[DFT-HSE06] monoclinic hafnium(IV) oxide (space group P2_1/c, #14), Os substitutional on Hf (Os_Hf), charge 0, spin 1, about C1 symmetry, nucleus: Hf with 7 O at 2.04 to 2.22 Å, 3.17 Å from the atom with the most spin (remark: hardly checked against measurements for such a metal; the isotropic part lacks core polarization): Hf-177 isotropic HFCC = 11.4 MHz, dipolar ¹⁷⁷Hf hyperfine coupling constant T (A∥ = a_iso + 2T) = 0.47 MHz